Calculated properties

Task: estimate the DFT-PBEsol result for Cu on Co's site next to a vacancy of Co in hcp Co (space group P63/mmc) (in the lowest form on its migration path) (remark: a rival form or path lies close; the same calculation in RPBE missed its lab check).
Answer: relaxation volume -2.4 Å³

Task: estimate the DFT-r2SCAN result for AlB2-type NbB2.
Answer: lattice constant a 3.102 Å and lattice constant c 3.323 Å
Experiment gives it a = 3.09, c = 3.31 Å (C32).

Q: What does harmonic transition-state theory on RPBE//rev-vdW-DF2 give for the surface reaction Al(CH3CH(CH2)CH3)[MeC(NMe)2]* → Al(CH3CH(CH2)CH3)* + MeC(NMe)2* on RhAl(110) terminated by Al and Rh (Me-amd: N,N'-dimethylacetamidinate) (remark: DFT didn't follow the whole path)?
A: The log10 of the forward rate constant in s⁻¹ (200 °C) is 6.9, the log10 of the forward rate constant in s⁻¹ (300 °C) is 7.9, the log10 of the forward rate constant in s⁻¹ (400 °C) is 8.6 and the log10 of the backward rate constant in s⁻¹ (300 °C, per site at unit coverages) is 8.2.

Task: estimate the DFT-HSE06 result for Ge at an interstitial site in Si (spin state with total moment 0 μB for defect charge +2 and 1 μB for defect charge +1) (remark: one charge is never the lowest (negative U); from an extrapolated curve; such barriers missed their lab check, and real ones can be far lower).
Answer: classical capture barrier from the configuration-coordinate curves (electron capture at charge +2) 0.07 eV, Marcus capture barrier (electron capture at charge +2) 0.02 eV and Marcus capture barrier (hole capture at charge +1) 0.52 eV

Task: estimate the rev-vdW-DF2 on r²SCAN+rVV10 geometries result for one H2O molecule in a-Y2O3 (remark: not checked against measurements; a learned potential made the glass; for the intact gas, which may also react with the glass).
Answer: solution energy at the lowest site (from the free gas, negative if bound, median over 5 cells) -0.91 eV

Q: What does r²SCAN on HSE06 geometries give for a vacancy of O next to interstitial H in HfSiO4 (space group I41/amd) (charge 0, spin 1/2, about Cs symmetry) (remark: this charge is never the stable one)?
A: The net spin on all the H atoms is 0.20 electrons, the net spin on all the Hf atoms is 0.51 electrons, the net spin on all the O atoms is 0.20 electrons and the net spin on all the Si atoms is 0.08 electrons.

Q: What does r²SCAN-D4//ωB97X-D3(BJ) give for the reaction ScCl3(C2H4)(g) → ScCl3(g) + C2H4(g) (remark: not checked against measurements)?
A: The bond dissociation energy at 0 K is 0.84 eV.

Q: What does LDA on r²SCAN+rVV10 geometries give for a freestanding (110)-oriented ZrO2 thin film 8 cation layers thick, cut from the ferroelectric orthorhombic Pca2_1 phase (polar axis along c, 3 HF adsorbed on each surface per 37 Å² cell) (remark: not checked against measurements; sensitive to the arrangement of H)?
A: The magnitude of the difference between its faces' vacuum levels is 0.01 eV.